First-principles data

1. FeGe [#119]: r2SCAN formation energy from the elements 0.34 eV atom⁻¹
2. Bi$_2$InTe$_3$ [#164]: r²SCAN+rVV10 formation energy from the elements -0.26 eV atom⁻¹
3. HB$_3$O$_5$ [#4]: r2SCAN formation energy from the elements -2.26 eV atom⁻¹
4. InMoN$_2$ [#147]: r2SCAN formation energy from the elements -0.30 eV atom⁻¹
5. Cr$_3$Zn$_2$N [#213]: PBEsol formation energy from the elements -0.22 eV atom⁻¹
6. SnWSe$_5$ [#1]: r²SCAN+rVV10 formation energy from the elements -0.39 eV atom⁻¹
7. CoHfSnO$_6$ [#150]: r²SCAN+U+rVV10 formation energy from the elements -2.18 eV atom⁻¹
8. NiFeHfO$_5$ [#55]: r²SCAN+U formation energy from the elements -2.18 eV atom⁻¹